Q: What does DFT (r2SCAN) give for the (10-11) surface of FePt4 (space group R-3m) (7.1 Å film)?
A: The electron work function is 5.44 eV.

Q: What does DFT (PBEsol) give for RbKNaSb (space group F-43m)?
A: The cell volume per atom is 33.6 Å^3/atom.

Q: What does DFT (r2SCAN) give for Zn_Ag in Ti2AgCu3 (space group P3m1) (1 out of 9)?
A: The lattice parameter a is 2.710 angstrom, the lattice constant c is 13.40 angstrom, the mean dopant–neighbour distance over the 12 closest atoms is 2.731 angstrom and the relative change in mean atomic volume is -0.641 %.

Task: estimate the r2SCAN+rVV10 result for neutral V_Au in ordered Cs0.5K1.5AuSb (space group Pm) (32-atom supercell, elemental reference states) (remark: doubtful).
Answer: defect formation enthalpy ΔHf 1.22 eV

Q: What does DFT (PBEsol) give for ordered Sr0.5Ca0.5UO4 (space group P2/m)?
A: The lattice parameter a is 6.429 angstrom, the b-axis length is 3.864 angstrom and the lattice constant c is 6.697 angstrom.

Q: What does hybrid DFT (HSE06) give for Y2Sc3In2N7 (space group R3m)?
A: The theoretical largest energy gap near the Fermi level is 1.691 eV and the theoretical ε(lowest unoccupied) − ε(highest occupied) is 1.691 eV.

Q: What does DFT (PBEsol) give for TaPt2Se3Te3 (space group Cm)?
A: The cell volume per atom is 24.4 Å^3/atom.

Q: What does r2SCAN+rVV10 give for Sc5MnCu4 (110) (space group P4/mmm) (film thickness 4.5 Å)?
A: The electron work function is 3.57 eV.

Q: What does DFT (PBEsol) give for TaTi15Ru12Cu4 (space group Fmmm)?
A: The electronic density of states near the Fermi level (within about 0.4 eV) is 0.585 states/eV per atom.

Task: estimate the PBEsol+D3(BJ) result for Cu_Cd (site 1 of 2) in BeCd3Te4 (space group I-42m) (1 out of 15).
Answer: theoretical largest energy gap near the Fermi level 1.047 eV and theoretical ε(lowest unoccupied) − ε(highest occupied) 0.000 eV

Q: What does DFT (PBEsol) give for N substituting for S (3-fold site) in Ir3S8 (space group R-3) (1 in 24)?
A: The electronic density of states near the Fermi level (within about 0.4 eV) is 0.252 states/eV per atom.

Q: What does HSE06+D3 give for an ultrathin sheet of AuInTe2 (space group Pccm) (1 ML)?
A: The electron affinity χ is 3.64 eV.